Computed values

Compound, Symmetry, Case, Functional, Remark, Result
cubic K2TeBr6, #225, -, DFT-PBEsol, -, hole eff. mass (directional harmonic avg.) 1.560 m0
hcp Ar, #194, -, r²SCAN+rVV10, doubtful, hole eff. mass (directional harmonic avg.) 2.638 m0
C6Al2Cl10N2S4, P-1, -1% uniaxial strain along [001], r²SCAN+D4, doubtful, hole eff. mass (directional harmonic avg.) 2.781 m0
C14H12N2O4, #2, -, HSE06+D3(BJ), doubtful, hole eff. mass (directional harmonic avg.) 3.584 m0
Ca5MgTe5S, #8, (100) in-plane biaxial strain of +0.75%, DFT-r2SCAN, -, hole eff. mass (directional harmonic avg.) 0.434 m0; E_strain 0.771 meV per atom; ⟨σ_∥⟩ (tension positive) 0.581 GPa
H2CdF4, #12, under 7.5 GPa pressure, TASK, doubtful, hole eff. mass (directional harmonic avg.) 2.794 m0
Zn2SSe, #160, under 4.5 GPa pressure, DFT-PBEsol, -, hole eff. mass (directional harmonic avg.) 0.289 m0
LaSH, #187, under 6 GPa pressure, WC, -, hole eff. mass (directional harmonic avg.) 0.407 m0
CsSnF3, R3c, on the lattice of CsPbF3, LAK, -, hole eff. mass (directional harmonic avg.) 1.112 m0
In2Ga4Te3S3, #8, -, r²SCAN+D3(BJ), -, hole eff. mass (directional harmonic avg.) 0.673 m0
MgSnN2, R-3m, -, r²SCAN+D3(BJ), -, hole eff. mass (directional harmonic avg.) 0.959 m0
YAl2N3, #38, -, DFT-PBEsol, -, hole eff. mass (directional harmonic avg.) 0.335 m0
BaNiF6, R-3m, +3% biaxial strain in the (0001) plane, DFT-PBEsol, doubtful, hole eff. mass (directional harmonic avg.) 5.861 m0
C10H6S2, #2, under 1.5 GPa pressure, SCC-DFTB+LJ (tight binding), doubtful, hole eff. mass (directional harmonic avg.) 7.958 m0
C18H16N2O4, #2, -, rVV10, doubtful, hole eff. mass (directional harmonic avg.) 4.432 m0
Mg3Hg4Se7, #160, -, HLE16, -, hole eff. mass (directional harmonic avg.) 0.299 m0
NaBa2O6Cl, #225, -, rSCAN, doubtful, hole eff. mass (directional harmonic avg.) 2.142 m0
C4H7BrINTe2, #9, -, DFT-PBEsol, -, hole eff. mass (directional harmonic avg.) 2.285 m0
Zr2PdS6, #2, -, MS-B86bl, doubtful, hole eff. mass (directional harmonic avg.) 1.757 m0
K2CdGeSe3S, #36, -, DFT-PBEsol, -, hole eff. mass (directional harmonic avg.) 0.903 m0; energy per atom referenced to the Cm atomic arrangement -1.059 meV per atom
AuInS2, #84, (001) in-plane biaxial strain of +0.5%, LAK, doubtful, hole eff. mass (directional harmonic avg.) 1.559 m0
Rb2Ag2HfS4, #21, -, DFT-PBEsol, -, hole eff. mass (directional harmonic avg.) 0.835 m0; Hill shear modulus 13.23 GPa; Young's modulus (Voigt–Reuss–Hill average) 34.10 GPa; ν_VRH 0.289; longitudinal acoustic velocity (polycrystalline average) 3.031 km/s
KHBr2, I4/mcm, +4.5% shear strain between [001] and [100], DFT-PBEsol, doubtful, hole eff. mass (directional harmonic avg.) 0.976 m0
Ac2SH4, R-3m, -, TM, -, hole eff. mass (directional harmonic avg.) 0.435 m0
Ba2TaNbO7, Amm2, on the lattice of Sr2TaNbO7, DFT-PBEsol, -, hole eff. mass (directional harmonic avg.) 1.603 m0
Rb2TeCl4Br2, #139, -, SCAN, -, hole eff. mass (directional harmonic avg.) 1.278 m0
CaSbAsO6, #162, constrained to the SrSbAsO6 lattice, DFT (LDA), doubtful, hole eff. mass (directional harmonic avg.) 4.891 m0
β-quartz-type AlPO4, -, -, DFT-r2SCAN, doubtful, hole eff. mass (directional harmonic avg.) 2.803 m0
rhombohedral perovskite KNbO3, -, +1.5% [11-20]/[1-100] shear strain, optPBE-vdW, doubtful, hole eff. mass (directional harmonic avg.) 1.662 m0
AuScSe2, #156, constrained to the AgScSe2 lattice, PBEsol+U, -, hole eff. mass (directional harmonic avg.) 0.253 m0
Pb2MgS3, #38, -, DFT-PBEsol, -, hole eff. mass (directional harmonic avg.) 0.209 m0
SrB2PtO6, #148, (0001) in-plane biaxial strain of -1.2%, DFT-PBEsol, -, hole eff. mass (directional harmonic avg.) 2.138 m0; E_strain 2.390 meV per atom; ⟨σ_∥⟩ (tension positive) -2.605 GPa